Formula	Space group	Case	Theory	Remark	ΔE_sub [eV]
cubic CsVCl6	F-43m	substitutional Sn impurity at the vanadium site, 1 in 4	PBEsol	-	1.82
tetragonal Ti2FePt	P4/mmm	substitutional Zr impurity at the Ti site, 1 in 16	SevenNet-l3i5 (machine-learned potential)	-	0.31
rhombohedral SnSb2Te4	R-3m	substitutional Pd impurity at the Sb site, 1 in 8	optB86b-vdW	doubtful: it includes the strain energy of another functional's geometry	0.38
hexagonal WSnS2Se2	P-6m2	substitutional In impurity at the Sn site, 1 in 4	r2SCAN+SOC	doubtful: it includes the strain energy of another functional's geometry	-0.55